When isolated Fe atom on substrate-free 1T-HfS₂ single layer with a cross-layer S vacancy pair on nearest-neighbour top and bottom sites (TS for passing through the sheet) is calculated with r2SCAN+rVV10 (remark: the spin state depends on the k-mesh), the Hirshfeld spin population of Fe, N↑ − N↓ is 2.33 μB and the total spin moment M_tot is 0 μB.